Calculated properties

Ge2PBr, ultrathin sheet, -1% in-plane biaxial strain / MACE-MPA-0 (machine-learned potential) / E_strain: 1.059 meV/atom / average in-plane stress σ2D (+ tensile, − compressive): -0.813 N/m
AgCuO4 (Imma), +1% uniaxial strain along [010] / MACE-MPA-0 (machine-learned potential) / E_strain: 0.293 meV/atom / σ_uniaxial (tensile > 0): 0.667 GPa
Hf4TiC2N3 (R3m), [0001] axis strained uniaxially by -0.75% / PET-MAD-S 1.6 (machine-learned potential) / E_strain: 0.700 meV/atom / σ_uniaxial (tensile > 0): -2.595 GPa
PdNi7 (P2/m), (001) biaxial strain, ε = +1.5% / MEAM (force field) / E_strain: 5.793 meV/atom / mean in-plane normal stress in the tension-positive convention: 5.133 GPa
RuPt (P-6m2), (11-20) biaxial strain, ε∥ = +3%, ε⊥ = 0 / PET-OMat-S (machine-learned potential) / E_strain: 45.77 meV/atom / mean in-plane normal stress in the tension-positive convention: 15.30 GPa
Zr2SeTe3 (P3m1), (0001) biaxial strain, ε = +1% / r2SCAN+rVV10 / E_strain: 2.187 meV/atom / mean in-plane normal stress in the tension-positive convention: 1.191 GPa
Ta2Al3C4 (P63/mmc), (11-20) biaxial strain, ε∥ = +2%, ε⊥ = 0 / MACE-MPA-0 (machine-learned potential) / E_strain: 13.88 meV/atom / mean in-plane normal stress in the tension-positive convention: 9.334 GPa
WMoS2Se2 (P3m1), (0001) biaxial strain, ε = -1.5% / GFN1-xTB (tight binding) / E_strain: 5.026 meV/atom / mean in-plane normal stress in the tension-positive convention: -3.054 GPa